Computed values

Task: estimate the the study of adsorption in HSE06+D4 (starting from r²SCAN's structures) result for the (1 0 1) facet of orthorhombic MgRh3 in Imm2 (remark: on one of two sides that nearly tie).
Answer: E_ads(H) from HSE06+D4 -0.90 eV

Q: What does the study of adsorption in HSE06+D4 (starting from r²SCAN's structures) give for the (1 1 2) facet of tetragonal LaPd2Si2 in I4/mmm?
A: The E_ads(H) from HSE06+D4 is -0.619 eV.

Task: estimate the the study of adsorption in HSE06+D4 (starting from r²SCAN's structures) result for the (1 1 0) facet of cubic Zr4Os2N in Fd-3m (remark: on one of two sides that nearly tie).
Answer: E_ads(H) from HSE06+D4 -1.22 eV

Q: What does the study of adsorption in HSE06+D4 (starting from r²SCAN's structures) give for the (1 3 0) facet of orthorhombic Fe3O4 in Cmcm?
A: The E_ads(H) from HSE06+D4 is -0.71 eV.

Task: estimate the the study of adsorption in HSE06+D4 (starting from r²SCAN's structures) result for the (2 0 1) facet of orthorhombic Rh5Ga2As in Pbam.
Answer: E_ads(H) from HSE06+D4 -0.91 eV, E_ads of CO (HSE06+D4) -2.32 eV and HSE06-D4 adsorption energy of H relative to that of CO 1.41 eV

Q: What does the study of adsorption in HSE06+D4 (starting from r²SCAN's structures) give for the (10-14) surface of YHfN2 in R-3m?
A: The E_ads(H) from HSE06+D4 is -0.32 eV.

Task: estimate the the study of adsorption in HSE06+D4 (starting from r²SCAN's structures) result for the (0001) facet of trigonal Rh2AlSi2 in P-3m1.
Answer: E_ads(H) from HSE06+D4 -0.064 eV

Q: What does the study of adsorption in HSE06+D4 (starting from r²SCAN's structures) give for the (1 1 1) facet of monoclinic Sm2C2Te in C2/m (slab: large)?
A: The E_ads(H) from HSE06+D4 is 0.09 eV.

Task: estimate the the study of adsorption in HSE06+D4 (starting from r²SCAN's structures) result for the (0 0 1) facet of orthorhombic Sc2NiP in Amm2.
Answer: E_ads(H) from HSE06+D4 -0.98 eV, E_ads of CO (HSE06+D4) -2.08 eV and HSE06-D4 adsorption energy of H relative to that of CO 1.10 eV

Task: estimate the the study of adsorption in HSE06+D4 (starting from r²SCAN+rVV10's structures) result for the (100) surface of CuAsTe in C2/m.
Answer: E_ads(H) from HSE06+D4 0.58 eV, E_ads(Cl) from HSE06+D4 0.05 eV and HSE06-D4 adsorption energy of H relative to that of Cl 0.54 eV

Q: What does the study of adsorption in HSE06+D4 (starting from r²SCAN's structures) give for the (10-14) facet of rhombohedral RbCd4As3 in R-3m (remark: at this coverage)?
A: The E_ads(H) from HSE06+D4 is 0.43 eV and the HSE06-D4 adsorption energy of H relative to that of CO is 0.62 eV.

Q: What does the study of adsorption in HSE06+D4 (starting from r²SCAN+rVV10's structures) give for the (0 0 1) facet of tetragonal LaSnO in P4/nmm (slab: large)?
A: The E_ads(H) from HSE06+D4 is -1.03 eV.

Task: estimate the the study of adsorption in HSE06+D4 (starting from r²SCAN's structures) result for the (1 0 0) facet of olivine-type Mg2SiS4.
Answer: E_ads(H) from HSE06+D4 2.15 eV

Task: estimate the the study of adsorption in HSE06+D4 (starting from r²SCAN's structures) result for the (10-1) surface of Hf6N5 in C2/m.
Answer: E_ads(H) from HSE06+D4 -0.51 eV, E_ads(N) from HSE06+D4 -3.73 eV and HSE06-D4 adsorption energy of H relative to that of N 3.22 eV

Q: What does the study of adsorption in HSE06+D4 (starting from r²SCAN+rVV10's structures) give for the (1 1 0) facet of defect chalcopyrite ZnAl2Te4 (remark: at this coverage)?
A: The E_ads(H) from HSE06+D4 is 0.71 eV.

Task: estimate the the study of adsorption in HSE06+D4 (starting from r²SCAN's structures) result for the (001) surface of Zr3BiTe in P21/m.
Answer: E_ads(H) from HSE06+D4 -0.89 eV